With r2SCAN+rVV10, we obtain for a single Re adatom on bare α-Al2O3(0001) a d_min(adatom–O) at the lowest-energy adsorption site of 2.29 angstrom, a vertical adatom height in the most favourable adsorption site, referenced to the clean surface's outermost atom of 1.81 angstrom, a Bader charge at the lowest-energy site of 0.05 e and an absolute Hirshfeld spin moment of the adatom at its most stable site of 4.74 Bohr magnetons. Calculations on the reaction H2O(g) → OH* + H* (dissociative adsorption; OH goes to the Ga atom and H to the As atom) at two bonded surface atoms (bare Ga and bare As) on unpassivated clean GaAs(110) surface (surface supercell of 1.35 nm²) with r2SCAN+rVV10 yield a length of the newly formed O-Ga bond in the product of 1.78 angstrom and a length of the newly formed H-As bond in the product of 1.54 angstrom. With r2SCAN+rVV10, we obtain for the ligand transfer F* + BF2Cl → Cl* + BF3, which hands Cl to a top Si atom (originally bonded to 3 O and 1 F) on α-cristobalite SiO2(101) with 4.9 F per nm² (1.63 nm² cell) a chlorine-silicon distance in the transition-state geometry, for the bond that forms of 2.31 angstrom, a boron-fluorine distance in the transition-state geometry, for the bond that forms of 1.52 angstrom, an interatomic B-Cl distance in the activated complex (bond cleaved by the reaction) of 1.98 angstrom, an interatomic F-Si distance in the activated complex (bond cleaved by the reaction) of 1.87 angstrom and a ν_imag of the transition state (lower bound) of 110 cm⁻¹. Calculations on a niobium adatom on rhodium (100) with r2SCAN+rVV10 (remark: the adatom is metastable, as it's lower once it enters or rearranges the surface; the program warned about an electronic state) yield a d_min(adatom–Rh) at the lowest-energy adsorption site of 2.41 angstrom, a vertical adatom height in the most favourable adsorption site, referenced to the clean surface's outermost atom of 1.55 angstrom, a Bader charge at the lowest-energy site of 1.14 e and an absolute Hirshfeld spin moment of the adatom at its most stable site of 0.00 Bohr magnetons. With HISS, we obtain for Pt on Ti's site in rutile TiO2 (P42/mnm) (net spin 1 μB at charge -1 and 0 μB at charge -2) (remark: the spin is unsure; depends on the cell's size) a total mass-weighted distortion ΔQ (-1/-2) of 0.81 amu^½ Å and a maximum atomic displacement between charge states -1 and -2 of 0.07 angstrom. With HSE06-D3(BJ)//r2SCAN+rVV10, we obtain for the etch step (*N)2(*NH)SiF + CHF3(g) → (*N)2SiF2 + *NH(CHF2) (CHF3 breaking the Si-N back bond (to *NH)) on a-Si3N4 (4.3 F nm⁻², 4.3 NH nm⁻²) (reacting Si: initial d(Si-F) = 1.59 Å, d(Si-N) = 1.69, 1.80, 1.84 Å, 1.69 Å bond broken, 1.16 nm² supercell) (remark: one patch of a glass that a learned potential made; one site of one small amorphous model; the surface is metastable, as it has a lower form) a theoretical pre-reaction bandgap of the thin slab with surface states of 4.97 eV, an energy of the highest occupied state of the initial slab, referenced to vacuum of -6.93 eV and a lowest unoccupied level of the slab relative to the vacuum level before reaction of -1.96 eV. With r2SCAN+rVV10//rev-vdW-DF2, we obtain for Al(CH3)3* on Al–Sc-terminated Al3Sc(111) with 3.0 preadsorbed Cp groups per nm² (A = 2.03 nm²) (remark: the same calculation in rev-vdW-DF2 missed its lab check on clean surfaces; the surface itself rearranges; may include a further rebuilding of the surface; the clean surface's cell may differ in width; it binds differently on the clean surface) a change in adsorbate binding energy from the clean surface (positive = weakened, negative = strengthened) of 0.55 eV. Calculations on the Ga(Zr)-C(O) complex in monoclinic ZrO2 (P21/c) (+2 charge state, spin-1/2, at the O site with 3 Zr neighbors at an average distance of 2.09 Å, near-C1 symmetry) with PBEsol on HSE06 geometries yield a total spin population on the C atoms of 0.42 electrons, a total spin population on the Ga atoms of 0.03 electrons, a total spin population on the O atoms of 0.32 electrons and a total spin population on the Zr atoms of 0.23 electrons. Calculations on the Zn(Ga)-Li(Zn) complex in Ga1 In1 O4 Zn1 (P2/m) (Ga and Zn ordered in rows, charge +1, spin 3/2, about C1 symmetry, nucleus: In with 6 O at 2.15 to 2.24 Å, 4.45 Å from the atom with the most spin) with hybrid DFT (HSE06) (remark: the isotropic part lacks core polarization) yield a ¹¹⁵In hyperfine A-tensor eigenvalue with the smallest absolute value of -16.4 MHz, an A(¹¹⁵In) principal value (second largest in magnitude) of -16.9 MHz and a ¹¹⁵In hyperfine A-tensor eigenvalue with the largest absolute value of -17.5 MHz. Calculations on an O atom (bonded to H and C, and to In of the surface; donating an H bond to O) of intact adsorbed MeOH on C-type (bixbyite) In2O3(111) without adsorbates (coverage 0.56 × 10¹⁴ cm⁻²) with r2SCAN ΔSCF on r2SCAN+rVV10 geometries (remark: not checked against measurements) yield an O 1s core-electron binding energy shift (ΔCEBE) relative to O bonded to H and C in an isolated methanol molecule of -0.84 eV, an initial-state part of the O 1s shift (relative to O bonded to H and C in gaseous MeOH) of 1.34 eV and a final-state (screening) part of the O 1s shift (relative to O bonded to H and C in gaseous MeOH) of -2.18 eV. Calculations on an O atom (bonded to 1 In and 2 Ga; 2.97 Å from the defect) at an O vacancy (charge +2; the missing O was bonded to 1 In and 2 Ga; nearest metals Ga at 2.4 Å, In at 2.5 Å, Ga at 3.4 Å, In at 3.4 Å and Ga at 3.4 Å) in amorphous multicomponent oxide with In, Ga and Zn cations in a mole ratio of 2:3:1 with DFT (r2SCAN) (remark: such values missed their lab check; a learned potential made the glass; includes a lasting rearrangement of the glass) yield a C_Q(¹⁷O) of 4.58 MHz and an asymmetry parameter η of the electric field gradient tensor of 0.63. With optB88-vdW//rev-vdW-DF2, we obtain for the surface reaction MoF6_ads → MoF5_ads + F_ads on Mo(321) with 5.4 × 10¹⁴ cm⁻² of preadsorbed CH3 (A = 1.11 nm²) (remark: the same calculation in rev-vdW-DF2 missed its lab check on clean surfaces' barriers; it may split as it lands; further bonds break past the saddle) a forward activation barrier from the adsorbed reactant of 0.00 eV. Calculations on interstitial H near the Ge(001)/GeO2 interface (7.7 Å into the Ge from interface 2, bonded to 2 Ge at charge +1, bonded to 1 Ge at charge -1) with DFT (r2SCAN) (remark: one site in one model; its depth differs with its charge; the same calculation in HSE06 missed its lab check) yield a disproportionation energy U_eff for 2 D^q → D^(q+1) + D^(q−1), q = 0 of -0.12 eV. Calculations on Ag(i) in rhombohedral perovskite LaAlO3 (μ_i = μ_i(pure element) for every species) with rev-vdW-DF2 with HSE06 band edges (remark: a lower state may be missing; not checked against measurements) yield a formation energy ΔE_f with the Fermi level at the center of the bandgap of 8.04 eV and a preferred defect charge q with the electron chemical potential at mid-gap of 1 e. Calculations on antipolar orthorhombic (Pbca) ZrO2 with Ga on 6.25% of the cation sites and compensating vacancies on 1.56% of the O sites (clamped to the polar phase's (001) plane at -1% biaxial strain, in its own lowest orientation, one quasi-random Zr30Ga2O63 cell) with DFT (r2SCAN) (remark: not checked against measurements) yield a smallest of the three pseudocubic lattice parameters of 5.011 angstrom, a pseudocubic lattice parameter b_pc, with a_pc ≤ b_pc ≤ c_pc of 5.114 angstrom and a length of the longest pseudocubic cell edge of 5.228 angstrom. Calculations on F⁻-assisted H2O2 oxidation of the Si–H bond in Si(SiH3)F2-H in water (Si cluster model) (nonconcerted oxidation, 3 additional explicit H₂O, 1 M preformed etchant complex) with ωB97M-V/SMD//B3LYP-D4 (remark: this method missed its lab check) yield an effective activation Gibbs energy at 25 °C (maximum rise above the lowest preceding minimum, reactants and off-path minima included) of 84.1 kJ mol⁻¹ and a log₁₀(k_TST/s⁻¹) per bond (25 °C, [preassociated etchant] = 1 M) of -1.9.